DFT results

Q: What does ωB97M-V/C-PCM//B3LYP-D4 give for the hydrolysis of the Ge-H bond of GeH2(SiH3)-H (a cluster model of SiGe) by water assisted by H3PO4 in aqueous solution (3 further explicit waters, etchant at 1 mol/L, direct path with no adduct) (remark: this method missed its lab check)?
A: The Gibbs energy change ΔG for forming the prereaction complex from the separated reactants at 25 °C is 39.7 kJ mol⁻¹, the free energy barrier measured from the isolated reactants at 25 °C for forming Ge–O and breaking Ge–H with 2 H transfers is 168.4 kJ mol⁻¹ and the G_rel of the product complex (25 °C, reference: infinitely separated reactants) is 38.3 kJ mol⁻¹.

Q: What does LAK on r2SCAN geometries give for monoclinic Ga2O3 (β phase, C2/m) with a substitutional Nb density of 6.3×10²⁰/cm³ (1.67% of the Ga lattice sites) (periodic array of neutral dopants, site beside 6 O, at the undoped r2SCAN lattice, site symmetry m, no spin-orbit coupling) (remark: not checked against measurements; dopant states pin the Fermi level, so the carrier count is an estimate)?
A: The spin magnetic moment per dopant atom is 1.2 μ_B, the spin magnetic moment at the Nb site is 0.93 μ_B and the magnetic moment on the nearest neighbors of Nb is 0.01 μ_B.

Q: What does transition-state theory with Eckart tunneling on ωB97M-V//ωB97X-D3(BJ) give for the gas-phase proton-transfer reaction NbClF4 + HCl → NbCl2F3 + HF (remark: this method missed its lab check on rates)?
A: The log10(k∞/cm³ molecule⁻¹ s⁻¹) at 100 °C is -17.9, the log10(k∞/cm³ molecule⁻¹ s⁻¹) at 200 °C is -16.9, the log10(k∞/cm³ molecule⁻¹ s⁻¹) at 300 °C is -16.3 and the log10(k∞/cm³ molecule⁻¹ s⁻¹) at 400 °C is -15.8.

Task: estimate the PBEsol result for the band of the wag of SH2 bonded to Zn (the 3rd highest in wavenumber of 3 such; one mode per cell) at the reacting site after the step S-H* + MoO2Cl2 → S-MoO2Cl* + HCl on zinc-blende ZnS(110) with 1 ML of H2S (one per surface Zn), one-third dissociated into SH and H (1.2 nm² cell) (remark: the product may have lower forms).
Answer: harmonic wavenumber 532 cm⁻¹

Q: What does DD-PBE0 on HSE06 geometries give for a zirconium atom occupying a hafnium lattice site neighboring an oxygen vacancy defect (ZrHf–VO) in m-hafnium oxide (charge -1, spin 1/2, on the O site with 4 Hf at a mean 2.20 Å, about C1 symmetry, nucleus: Hf with 6 O at 2.05 to 2.25 Å, 3.36 Å from the atom with the most spin) (remark: hardly checked against measurements for such a metal; the orbital term is left out, and may be large; the isotropic part lacks core polarization)?
A: The A_iso(¹⁷⁷Hf) is 38.2 MHz and the axial part (A∥ − A_iso)/2 of the ¹⁷⁷Hf hyperfine tensor is 4.13 MHz.

Q: What does r2SCAN+rVV10//rev-vdW-DF2 give for the dissociation of adsorbed Mo(NH3)I2 into adsorbed Mo(NH2)I2 and H on Mo/N-terminated β-Mo2N(001) (remark: the same calculation in rev-vdW-DF2 missed its lab check; the barrier may be too low, as DFT didn't follow the whole path)?
A: The forward activation barrier from the adsorbed reactant is 1.13 eV.

Q: What does HSE06 give for a rhenium atom occupying a zirconium lattice site (ReZr) in ordered PbZr0.5Ti0.5O3 (space group #160) (remark: spin-orbit coupling matters here, and is left out; less sure for a partly filled d or f shell; the host's gap is unsure)?
A: The (2+/3+) defect level above the top of the valence band is 1.84 eV and the (2+/3+) defect level below the bottom of the conduction band is 2.08 eV.

Task: estimate the harmonic transition-state theory on optB88-vdW//rev-vdW-DF2 result for the reaction Ru(CH3)Cp(CO)2* → RuCp(CO)2* + CH3* on Ru(0001) precovered with 10.1 O per nm² (1.59 nm² cell) (remark: the same calculation in rev-vdW-DF2 missed its lab check on clean surfaces' barriers; any barrier to entering the layer is left out; may be too fast, as any rise to the separated fragments isn't counted).
Answer: log10 of the reactive uptake coefficient at 300 °C, excluding site blocking by the layer -3.4

Q: What does LAK on r2SCAN geometries give for an H atom (neighbours Ga at 1.56 Å (which has 3 O), In at 2.36 Å (5 O), In at 2.39 Å (5 O); nearest O at 2.52 and 2.57 Å) at an O vacancy holding two H (charge +2; as one H on metal and a hydroxyl; the missing O was bonded to 2 In and 2 Ga; nearest metals Ga at 1.8 Å, In at 2.4 Å, Ga at 2.4 Å, In at 2.4 Å and Ga at 3.4 Å) in non-crystalline In-Ga oxide of metal composition In:Ga = 3:1 (remark: such values missed their lab check, which had only other elements; a learned potential made the glass)?
A: The electric quadrupole coupling constant C_Q of the ²H nucleus is 0.082 MHz and the quadrupolar asymmetry is 0.18.

Task: estimate the r2SCAN+rVV10 result for the reaction Sn(OH)2* + 2 F* → Sn vacancy + SnF2(OH)2(g) at a top Sn atom (originally bonded to 6 F) on SnF4(001) (1.65 nm² cell) (remark: not checked against measurements).
Answer: etch product desorption energy 5.12 eV

Q: What does PBE0-D3(BJ)//ωB97X-D3(BJ) give for the gas-phase proton-transfer reaction TaH2Br3 + H2 → TaH3Br2 + HBr (remark: the same calculation in ωB97M-V missed its lab check on activation energies; the saddle lies below the separated products)?
A: The enthalpy of the singlet transition state relative to the separated reactants at 298 K is 131.8 kJ mol⁻¹.

Task: estimate the rev-vdW-DF2 result for the band of the bend of OH bonded to Si (the 2nd highest in wavenumber of 3 such; one mode per cell) at the reacting site after the step O-H* + RuCpEt(CO)2 → O-Ru(C5H5)(CO)2* + C2H6 on (101)-oriented alpha-cristobalite SiO2 with 4.9 Q3 Si-OH surface sites per nm² (1.6 nm² cell) (remark: not checked against measurements; the product may have lower forms).
Answer: surface-normal component of the infrared intensity per cell 5.2 km/mol